Task: estimate the DFT-r2SCAN result for trigonal Ba2PbS3 (P-3m1).
Answer: ΔEf -1.83 eV atom⁻¹

Task: estimate the BLYP result for CoPd3Sn4 (P-3m1) (remark: doubtful: it includes the strain energy of another functional's geometry).
Answer: ΔEf -0.23 eV atom⁻¹

Task: estimate the DFT-HSE06 result for monoclinic NbMoW4CN5 (Pm).
Answer: ΔEf -0.33 eV atom⁻¹

Task: estimate the DFT-PBEsol result for cubic V7Ru (Im-3m).
Answer: ΔEf -0.17 eV atom⁻¹

Task: estimate the vdW-DF-cx result for trigonal W2CoNi2Si4 (P3m1).
Answer: ΔEf -0.05 eV atom⁻¹

Task: estimate the DFT-HSE06 result for rhombohedral Co2NiAl2 (R3m) (remark: doubtful).
Answer: ΔEf -0.44 eV atom⁻¹

Q: What does SevenNet-l3i5 (machine-learned potential) give for orthorhombic MnAs (manganese arsenide) (Pnma)?
A: The ΔEf is -0.30 eV atom⁻¹.
As measured, MnAs (hexagonal, P63/mmc) has a formation enthalpy of -57 kJ/mol, or -0.295 eV/atom (298 K).

Q: What does PET-OMat-S (machine-learned potential) give for trigonal Ti5Cu3Ga2 (P3m1)?
A: The ΔEf is -0.03 eV atom⁻¹.

Task: estimate the TPSS result for orthorhombic In4CO4 (Cmc21).
Answer: ΔEf -0.92 eV atom⁻¹

Task: estimate the DFT-HSE06 result for Zr2Au2C (R-3m).
Answer: ΔEf -0.64 eV atom⁻¹

Q: What does DFT-HSE06 give for Ag6CdAl (P4/mmm)?
A: The ΔEf is -0.06 eV atom⁻¹.

Task: estimate the DFT-PBEsol result for tetragonal V2CrIr9 (P4/mmm).
Answer: ΔEf -0.39 eV atom⁻¹

Q: What does vdW-DF-C09 give for rhombohedral MnBi2FeO6 (R-3)?
A: The ΔEf is -1.52 eV atom⁻¹.

Task: estimate the DFT-HSE06 result for orthorhombic CsRbLi4As2 (Pmm2) (remark: doubtful: it includes the strain energy of another functional's geometry).
Answer: ΔEf -0.66 eV atom⁻¹

Task: estimate the DFT-PBEsol result for monoclinic TaPt5 (C2/m).
Answer: ΔEf -0.54 eV atom⁻¹

Task: estimate the DFT-HSE06 result for hexagonal Ni2Ge (dinickel germanide) (P63/mmc) (remark: doubtful: it includes the strain energy of another functional's geometry).
Answer: ΔEf -0.31 eV atom⁻¹
As measured, Ni2Ge (Pnma) has a formation enthalpy of -110.1 kJ/mol.

Task: estimate the rev-vdW-DF2 result for trigonal SnCdSe2 (P3m1).
Answer: ΔEf -0.31 eV atom⁻¹

Q: What does DFT-r2SCAN give for orthorhombic InGa4Sb5 (Imm2)?
A: The ΔEf is -0.23 eV atom⁻¹.

Task: estimate the DFT-r2SCAN result for rhombohedral CsBrF2 (R-3m).
Answer: ΔEf -1.95 eV atom⁻¹

Q: What does MACE-MPA-0 (machine-learned potential) give for monoclinic Rh4CuNiAl6 (C2/m)?
A: The ΔEf is -0.88 eV atom⁻¹.

Task: estimate the OFR2 result for tetragonal HfPd2In (P4/mmm).
Answer: ΔEf -0.56 eV atom⁻¹

Task: estimate the vdW-DF-C09 result for Ca2Co3Au (R-3m) (remark: doubtful: it includes the strain energy of another functional's geometry).
Answer: ΔEf -0.09 eV atom⁻¹

Q: What does DFT-HSE06 give for rhombohedral PtIn2GeO6 (R3)?
A: The ΔEf is -1.09 eV atom⁻¹.

Task: estimate the rMS-RPBEl result for tetragonal Ca2MgCu4Ga3 (P-4m2) (remark: doubtful: it includes the strain energy of another functional's geometry).
Answer: ΔEf -0.27 eV atom⁻¹